crystal; case; method; remark; result
adsorbed CH₃C(N)NCO on Cu(111); -; optB88-vdW//rev-vdW-DF2; the same calculation in rev-vdW-DF2 missed its lab check; formation energy with CH₄(g), NH₃(g), H₂O(g) and H₂(g) as reference species 5.00 eV
CCHC(CC)CHCHCC on O-precovered Ru(0001) (9.8 O/nm²); cell cross-section 1.02 nm^2; optB88-vdW//rev-vdW-DF2; "the same calculation in rev-vdW-DF2 missed its lab check on clean surfaces; the layer rearranges into a higher form than its reference, and a lower one may exist; an adsorbed state may be short-lived"; "E_f (vs. CH₄(g), H₂(g)) 14.13 eV; coverage-induced change in adsorption energy from the clean surface (positive if weaker) 3.93 eV"
adsorbed NH on Si-terminated tetragonal MoSi₂(112); -; RPBE//rev-vdW-DF2; the same calculation in rev-vdW-DF2 missed its lab check; E_f (vs. NH₃(g), H₂(g)) -0.12 eV
O_i in amorphous Ga₂O₃; at a site where it rests at charge 0 as a peroxide ion, with O bonded to Ga at 1.93 Å, Ga at 1.95 Å, and O bonded to Ga at 1.93 Å, Fermi level at the conduction band minimum, against ½O2; HISS; "a learned potential made the glass; not checked against measurements, and a related check on crystals missed; a single hole may be bound too weakly; one site in one model"; defect formation energy, q = -1 -0.44 eV
an interstitial O2 molecule in amorphous In-Zn oxide (In:Zn = 1:2); at a site beside a void where it rests at charge 0 as a triplet O2 molecule, with O bonded to no metal, and O bonded to Zn at 2.34 Å, Zn at 2.44 Å, Fermi level at the conduction band minimum, against O2 gas; HSE06; "a learned potential made the glass; not checked against measurements, and a related check on crystals missed; without dispersion; one site in one model"; "defect formation energy, q = -1 0.85 eV; defect formation energy, q = -2 0.61 eV"
CH₃N(CH)CH₂CN(CH)CH₃ on Al/Co-terminated CoAl(110); -; RPBE//rev-vdW-DF2; the same calculation in rev-vdW-DF2 missed its lab check; E_f [CH₄(g)/NH₃(g)/H₂(g) reference] 9.46 eV
adsorbed CHCCH on W(110); -; rev-vdW-DF2; this method missed its lab check; E_f (vs. CH₄(g), H₂(g)) 1.76 eV
CCHCHCCHC on I-precovered Rh(111) (3.0 I/nm²); cell cross-section 1.01 nm^2; optB88-vdW//rev-vdW-DF2; the same calculation in rev-vdW-DF2 missed its lab check on clean surfaces; "E_f (vs. CH₄(g), H₂(g)) 6.73 eV; coverage-induced change in adsorption energy from the clean surface (positive if weaker) 0.36 eV"